Computed values

Ag₂GeO₃(001) with a Ca₃GeO(100) overlayer by r2SCAN+rVV10 with HSE06 band edges -> VBO (Ca₃GeO relative to Ag₂GeO₃) 1.58 eV, CBO (Ca₃GeO relative to Ag₂GeO₃) 0.95 eV
CaPdF₆(01-12) with a Ba₃V₂O₈(0001) overlayer by r2SCAN+rVV10 with HSE06 band edges -> VBO (Ba₃V₂O₈ relative to CaPdF₆) 2.88 eV, CBO (Ba₃V₂O₈ relative to CaPdF₆) 3.79 eV
R-3m KDyS2(0001) on P21/c Ba3As14(010) by r2SCAN+rVV10 with HSE06 band edges (remark: 4f levels left out) -> VBO (KDyS₂ relative to Ba₃As₁₄) 1.17 eV, CBO (KDyS₂ relative to Ba₃As₁₄) 2.57 eV
AlInAs₂(100) [zincblende (110)] with an AlAs(110) overlayer, lattice match 2 by r2SCAN+rVV10 with dielectric-dependent hybrid r2SCAN band edges (remark: not checked against measurements) -> VBO (AlAs relative to AlInAs₂) -0.54 eV, CBO (AlAs relative to AlInAs₂) 0.11 eV